compound & space group & system & method & result \\
\hline
Ca3Be2As4 & C2/m & temperature: 300 & Boltzmann equation in PET-MAD, on a structure that the potential relaxed and DFT didn't & relative coherence contribution to the lattice thermal conductivity at room temperature (BTE, machine-learned potential) 6 %; τ$_{4ph}$⁻¹/τ$_{tot}$⁻¹ for heat-carrying phonons at room temperature (machine-learned potential, Boltzmann equation) 10 %; phonon mean free path at which the normalized cumulative κ$_L$ reaches 0.5 (BTE with an MLFF, T = 300 K) 13.6 nm \\
MgNb$_2$O$_4$ (magnesium niobium oxide) & Imm2 & temperature: 300 & Boltzmann equation in PET-MAD, on a structure that the potential relaxed and DFT didn't & relative coherence contribution to the lattice thermal conductivity at room temperature (BTE, machine-learned potential) 2 %; τ$_{4ph}$⁻¹/τ$_{tot}$⁻¹ for heat-carrying phonons at room temperature (machine-learned potential, Boltzmann equation) 4 %; phonon mean free path at which the normalized cumulative κ$_L$ reaches 0.5 (BTE with an MLFF, T = 300 K) 35.4 nm \\
ordered Na$_{0.5}$Li$_{0.5}$CdSb & P3m1 & temperature: 300 & Boltzmann equation in PET-MAD, on a structure that the potential relaxed and DFT didn't & relative coherence contribution to the lattice thermal conductivity at room temperature (BTE, machine-learned potential) 14 %; τ$_{4ph}$⁻¹/τ$_{tot}$⁻¹ for heat-carrying phonons at room temperature (machine-learned potential, Boltzmann equation) 11 %; phonon mean free path at which the normalized cumulative κ$_L$ reaches 0.5 (BTE with an MLFF, T = 300 K) 22.7 nm \\
Ga2SiAs2 & I-4 & temperature: 300, grain: 50 & Boltzmann equation in PET-MAD, on a structure that the potential relaxed and DFT didn't & relative coherence contribution to the lattice thermal conductivity at room temperature (BTE, machine-learned potential) 0.0 %; τ$_{4ph}$⁻¹/τ$_{tot}$⁻¹ for heat-carrying phonons at room temperature (machine-learned potential, Boltzmann equation) 9 %; phonon mean free path at which the normalized cumulative κ$_L$ reaches 0.5 (BTE with an MLFF, T = 300 K) 284.0 nm; mean LTC in 50 nm grains at room temperature from Boltzmann transport calculations using a machine-learned force field 6.53 W/mK \\
α-Na$_2$UO$_4$ & - & temperature: 300 & Boltzmann equation in PET-OMat, on a structure that the potential relaxed and DFT didn't & relative coherence contribution to the lattice thermal conductivity at room temperature (BTE, machine-learned potential) 10 %; τ$_{4ph}$⁻¹/τ$_{tot}$⁻¹ for heat-carrying phonons at room temperature (machine-learned potential, Boltzmann equation) 15 %; phonon mean free path at which the normalized cumulative κ$_L$ reaches 0.5 (BTE with an MLFF, T = 300 K) 5.6 nm \\
rhombohedral LaAlO3 & R-3c & temperature: 300 & Boltzmann equation in PET-MAD, on a structure that the potential relaxed and DFT didn't & relative coherence contribution to the lattice thermal conductivity at room temperature (BTE, machine-learned potential) 7 %; τ$_{4ph}$⁻¹/τ$_{tot}$⁻¹ for heat-carrying phonons at room temperature (machine-learned potential, Boltzmann equation) 7 %; phonon mean free path at which the normalized cumulative κ$_L$ reaches 0.5 (BTE with an MLFF, T = 300 K) 5.0 nm \\
ZrIrAs (zirconium iridium arsenide) & F$\bar{4}$3m & temperature: 300 & Boltzmann equation in PET-MAD, on a structure that the potential relaxed and DFT didn't & relative coherence contribution to the lattice thermal conductivity at room temperature (BTE, machine-learned potential) 1 %; τ$_{4ph}$⁻¹/τ$_{tot}$⁻¹ for heat-carrying phonons at room temperature (machine-learned potential, Boltzmann equation) 2 %; phonon mean free path at which the normalized cumulative κ$_L$ reaches 0.5 (BTE with an MLFF, T = 300 K) 50.9 nm \\
MgZnNBr & Cmcm & temperature: 300 & Boltzmann equation in PET-MAD, on a structure that the potential relaxed and DFT didn't & relative coherence contribution to the lattice thermal conductivity at room temperature (BTE, machine-learned potential) 5 %; τ$_{4ph}$⁻¹/τ$_{tot}$⁻¹ for heat-carrying phonons at room temperature (machine-learned potential, Boltzmann equation) 18 %; phonon mean free path at which the normalized cumulative κ$_L$ reaches 0.5 (BTE with an MLFF, T = 300 K) 8.9 nm \\
TlBa$_2$TaO$_6$ (thallium barium tantalum oxide) & I4/m & temperature: 300 & Boltzmann equation in PET-MAD, on a structure that the potential relaxed and DFT didn't & relative coherence contribution to the lattice thermal conductivity at room temperature (BTE, machine-learned potential) 23 %; τ$_{4ph}$⁻¹/τ$_{tot}$⁻¹ for heat-carrying phonons at room temperature (machine-learned potential, Boltzmann equation) 15 %; phonon mean free path at which the normalized cumulative κ$_L$ reaches 0.5 (BTE with an MLFF, T = 300 K) 2.5 nm \\
CaIBr & Pnma & temperature: 300 & Boltzmann equation in PET-MAD, on a structure that the potential relaxed and DFT didn't & relative coherence contribution to the lattice thermal conductivity at room temperature (BTE, machine-learned potential) 9 %; τ$_{4ph}$⁻¹/τ$_{tot}$⁻¹ for heat-carrying phonons at room temperature (machine-learned potential, Boltzmann equation) 20 %; phonon mean free path at which the normalized cumulative κ$_L$ reaches 0.5 (BTE with an MLFF, T = 300 K) 11.8 nm \\
Cs2AgP & Cmcm & temperature: 300 & Boltzmann equation in PET-MAD, on a structure that the potential relaxed and DFT didn't & relative coherence contribution to the lattice thermal conductivity at room temperature (BTE, machine-learned potential) 12 %; τ$_{4ph}$⁻¹/τ$_{tot}$⁻¹ for heat-carrying phonons at room temperature (machine-learned potential, Boltzmann equation) 19 %; phonon mean free path at which the normalized cumulative κ$_L$ reaches 0.5 (BTE with an MLFF, T = 300 K) 7.0 nm \\
Li$_2$Ge$_2$O$_5$ & Pmn2$_1$ & temperature: 300 & Boltzmann equation in PET-MAD, on a structure that the potential relaxed and DFT didn't & relative coherence contribution to the lattice thermal conductivity at room temperature (BTE, machine-learned potential) 7 %; τ$_{4ph}$⁻¹/τ$_{tot}$⁻¹ for heat-carrying phonons at room temperature (machine-learned potential, Boltzmann equation) 4 %; phonon mean free path at which the normalized cumulative κ$_L$ reaches 0.5 (BTE with an MLFF, T = 300 K) 33.1 nm \\
TaFeAs (tantalum iron arsenide) & F$\bar{4}$3m & temperature: 300 & Boltzmann equation in PET-OMat, on a structure that the potential relaxed and DFT didn't & relative coherence contribution to the lattice thermal conductivity at room temperature (BTE, machine-learned potential) 0.0 %; τ$_{4ph}$⁻¹/τ$_{tot}$⁻¹ for heat-carrying phonons at room temperature (machine-learned potential, Boltzmann equation) 3 %; phonon mean free path at which the normalized cumulative κ$_L$ reaches 0.5 (BTE with an MLFF, T = 300 K) 75.4 nm \\
dolomite-type SrSn(BO3)2 & R-3 & temperature: 300 & Boltzmann equation in PET-MAD, on a structure that the potential relaxed and DFT didn't & relative coherence contribution to the lattice thermal conductivity at room temperature (BTE, machine-learned potential) 5 %; τ$_{4ph}$⁻¹/τ$_{tot}$⁻¹ for heat-carrying phonons at room temperature (machine-learned potential, Boltzmann equation) 9 %; phonon mean free path at which the normalized cumulative κ$_L$ reaches 0.5 (BTE with an MLFF, T = 300 K) 33.3 nm \\
IrSbS & Pca21 & temperature: 300 & Boltzmann equation in PET-MAD, on a structure that the potential relaxed and DFT didn't & relative coherence contribution to the lattice thermal conductivity at room temperature (BTE, machine-learned potential) 0.0 %; τ$_{4ph}$⁻¹/τ$_{tot}$⁻¹ for heat-carrying phonons at room temperature (machine-learned potential, Boltzmann equation) 3 %; phonon mean free path at which the normalized cumulative κ$_L$ reaches 0.5 (BTE with an MLFF, T = 300 K) 145.9 nm \\
Y$_3$PS$_3$ & Pm$\bar{3}$m & temperature: 300 & Boltzmann equation in PET-MAD, on a structure that the potential relaxed and DFT didn't & relative coherence contribution to the lattice thermal conductivity at room temperature (BTE, machine-learned potential) 2 %; τ$_{4ph}$⁻¹/τ$_{tot}$⁻¹ for heat-carrying phonons at room temperature (machine-learned potential, Boltzmann equation) 7 %; phonon mean free path at which the normalized cumulative κ$_L$ reaches 0.5 (BTE with an MLFF, T = 300 K) 93.8 nm \\
Ba3CaBi2Te & P212121 & temperature: 300 & Boltzmann equation in PET-MAD, on a structure that the potential relaxed and DFT didn't & relative coherence contribution to the lattice thermal conductivity at room temperature (BTE, machine-learned potential) 22 %; τ$_{4ph}$⁻¹/τ$_{tot}$⁻¹ for heat-carrying phonons at room temperature (machine-learned potential, Boltzmann equation) 6 %; phonon mean free path at which the normalized cumulative κ$_L$ reaches 0.5 (BTE with an MLFF, T = 300 K) 13.9 nm \\